amorphous Si2N2O with 1.7 NH2, 3.4 OH and 3.4 NH per nm², etch step (*N)(*O)2Si(OH) + H2O(g) + H2O(g) → (*N)(*O)Si(OH)2 + *OH + H2O(g) (H2O breaking the Si-O back bond, with a second H2O as the proton's relay), at the Si that starts bonded to O at 1.62, O at 1.63, O at 1.63 and N at 1.71 Å, whose 1.63 Å bond breaks, 1.18 nm² cell | rev-vdW-DF2//r2SCAN+rVV10 (remark: not checked against measurements; its edge-sharing tetrahedra may be unusually reactive; one patch of a glass that a learned potential made; one site of one small amorphous model; the surface is metastable, as it has a lower form) | reaction energy from separated reactants to separated products 0.09 eV | reaction energy before product desorption (relative to isolated reactants) -0.94 eV
SiBr2I2* → SiBr2I* + I* on the Mo/Si-terminated (110) surface of tetragonal MoSi2 | RPBE//rev-vdW-DF2 (remark: not checked against measurements) | reaction energy with each species adsorbed separately -0.72 eV
RuAl(110) with 1.0 Cl per nm² on its terrace, etch step *RuCl2 + *Cl → RuCl3(g) (the Ru is an adatom, and takes Cl from the terrace), 1.00 nm² supercell | RPBE//r2SCAN+rVV10 (remark: not checked against measurements; its electronic state is in doubt; r2SCAN+rVV10's magnetism here may be an artefact; the open-shell product is less sure) | ΔEr for forming the separated products 3.66 eV | energy change on desorption of the gaseous product 3.17 eV | E_des of the product from its lowest-energy adsorbed state found 3.12 eV
the reaction AlClI3* → AlI3* + Cl* on Al/Cu-terminated θ-CuAl2(101) | r2SCAN+rVV10//rev-vdW-DF2 (remark: this method puts whole depositions too far uphill) | reaction energy with each species adsorbed separately -0.93 eV
amorphous SiO2 with 4.1 OH per nm², reaction O-H* + O-Al(NMe2)2* → (O)2Al(NMe2)* + HNMe2 (later ligand exchange; following O-H* + Al(NMe2)3 → O-Al(NMe2)2* + HNMe2; the grafted Al is bonded to one O and one OH of the surface), 1.45 nm² cell | RPBE//r2SCAN+rVV10 (remark: not checked against measurements; may be largely strain; one patch of a glass that a learned potential made) | E(separated products) − E(initial state) 0.88 eV | energy change to the adsorbed products, before desorption -0.22 eV | energy required to desorb the gaseous product 1.10 eV
scission of surface-bound CH2CO into surface-bound CH2 and CO on Ir(100) | optB88-vdW//rev-vdW-DF2 (remark: not checked against measurements) | reaction energy with each species adsorbed separately -0.69 eV
HCOOH* → CHOH* + O* on Ru(10-15) precovered with 0.6 cymene nm⁻², 1.69 nm² cell, cymene: p-cymene | rev-vdW-DF2 (remark: not checked against measurements; an adsorbed state may be short-lived; the search may have missed a lower arrangement of the layer) | reaction energy with each species adsorbed separately -0.58 eV
reaction HfH(cyclo[CCHCHCHCH])(NH)* → Hf(cyclo[CCHCHCHCH])(NH)* + H* on Hf/N-terminated HfN(100) | rev-vdW-DF2 (remark: this method puts whole depositions too far uphill) | reaction energy with each species adsorbed separately 0.96 eV
H-terminated Ge(110) (one H per surface Ge atom), etch step (*Ge)(*GeH)GeCl2 + HCl(g) → (*Ge)GeCl3 + *GeH2 (HCl breaking the Ge-Ge chain bond; once the site has reacted with 1 HCl), cell area 1.36 nm² | HSE06-D3(BJ)//r2SCAN+rVV10 with a ωB97M-V cluster correction (remark: not checked against measurements; other bonds change too) | ΔE_rxn from isolated reactants to product 0.25 eV
dissociation of adsorbed CH3CH2OH into adsorbed CH3CHOH and H on CO-precovered Mo(110) (10.7 CO per nm²), supercell area of 1.12 nm² | r2SCAN+rVV10//rev-vdW-DF2 (remark: not checked against measurements; includes a transfer of charge that depends on the cell, and is probably overstated) | reaction energy with each species adsorbed separately 0.10 eV
the reaction NiCp(NO)* + H* → Ni(NO)* + CpH* on Al-terminated NiAl(100) | optB88-vdW//rev-vdW-DF2 (remark: this method puts whole depositions too far uphill; an adsorbate's ring lies on the surface, and has nearly left its metal) | reaction energy with each species adsorbed separately -0.14 eV
reaction cod* → cyclo[CH2CH2CHCHCH2CHCHCH]* + H* on Al/Cu-terminated η2-CuAl(001) (axes b < c < a), cod: 1,5-cyclooctadiene | r2SCAN+rVV10//rev-vdW-DF2 (remark: not checked against measurements) | reaction energy with each species adsorbed separately 0.30 eV
amorphous TeO2, reaction Te-O + H2O → Te-OH + H-O of one molecule with one Te-O bond, at one 2.13 Å bond picked for a low transition state, with the attacked Te bonded to 4 O, and the leaving O to 2 Te at an angle of 112° to the bond | rev-vdW-DF2 on r2SCAN+rVV10 geometries (remark: the same calculation in r2SCAN+rVV10 missed its lab check on reaction energies; a learned potential made the glass) | reaction energy relative to the gas-phase molecule and the pristine glass (negative = exothermic) -0.40 eV
elementary step SiHCl3* → SiCl3* + H* on the Si-terminated (10-12) surface of TaSi2 at a preadsorbed Si coverage of 7.9 nm⁻², supercell area of 1.53 nm² | r2SCAN+rVV10//rev-vdW-DF2 (remark: not checked against measurements) | reaction energy with each species adsorbed separately -0.27 eV
the reaction SiH4* + Cl* → SiH3* + HCl* on Rh(211) precovered with 5.6 Cl per nm², 1.07 nm² cell | r2SCAN+rVV10//rev-vdW-DF2 (remark: not checked against measurements; an adsorbed state may be short-lived; only a state on top of the layer, and a chemisorbed one may have been missed; it may split as it lands; the slab's lower magnetic state isn't used) | reaction energy with each species adsorbed separately -2.20 eV
fragmentation of acac* into CH3C(O)CHC(CH2)O* and H* on the Al-terminated (10-11) surface of Ni2Al3, acac: acetylacetonate | optB88-vdW//rev-vdW-DF2 (remark: not checked against measurements) | reaction energy with each species adsorbed separately -0.70 eV
Al(C2H5)2Cl* → Al(C2H5)Cl* + C2H5* step on Al-terminated D0₂₃ ZrAl3(110) | rev-vdW-DF2 (remark: this method puts whole depositions too far uphill) | reaction energy with each species adsorbed separately -0.06 eV
the reaction Co(tmeda)Cl2* + AlCl3* → Co(tmeda)Cl* + AlCl4* on Al/Co-terminated CoAl(110), tmeda: tetramethylethylenediamine | rev-vdW-DF2 (remark: this method puts whole depositions too far uphill; a bond is so stretched that an adsorbate may be little more than its pieces) | reaction energy with each species adsorbed separately -1.03 eV
elementary step *SiH2I2 → *SiHI2 + *H on Si-terminated C54-TiSi2(111) in the presence of 3.7 preadsorbed N(CH3)2 per nm², supercell area of 1.36 nm² | RPBE//rev-vdW-DF2 (remark: not checked against measurements; it may split as it lands; the layer rearranges into a higher form than its reference, and a lower one may exist) | reaction energy with each species adsorbed separately 0.75 eV
I transfer from adsorbed NiI2 to the Ni/Si-terminated NiSi(010) surface (unit cell with b < a < c) to give NiI* and I* | optB88-vdW//rev-vdW-DF2 (remark: this method puts whole depositions too far uphill) | reaction energy with each species adsorbed separately -0.13 eV
reaction Zr(CH3)2Cp2* + H* → Zr(CH3)Cp2* + CH4* on Si-terminated ZrSi2(021) (axes c < a < b) | optB88-vdW//rev-vdW-DF2 (remark: this method puts whole depositions too far uphill) | reaction energy with each species adsorbed separately -0.39 eV
a-Ta2O5, reaction Ta-O + H2S → Ta-SH + H-O of one molecule with one Ta-O bond, arithmetic mean across 3 typical bonds | PBE0-D3(BJ) on r2SCAN+rVV10 geometries (remark: the same calculation in r2SCAN+rVV10 missed its lab check on reaction energies; a learned potential made the glass; the search is unsure in glasses with a metal; many such bonds gave no path; at some sites the attacked bond doesn't fully break) | reaction energy relative to the gas-phase molecule and the pristine glass (negative = exothermic) 1.20 eV
the reaction MoF6* + SiCl3* → MoF5* + SiCl3F* on Si-terminated Mo5Si3(110) | r2SCAN+rVV10//rev-vdW-DF2 (remark: this method puts whole depositions too far uphill) | reaction energy with each species adsorbed separately -0.57 eV
the reaction HCN* → CH* + N* on Si-terminated NbSi2(10-12) precovered with 3.9 Si per nm², 1.53 nm² cell | rev-vdW-DF2 (remark: not checked against measurements; the surface itself rearranges; an adsorbed state may be short-lived; the search may have missed a lower arrangement of the layer) | reaction energy with each species adsorbed separately -0.97 eV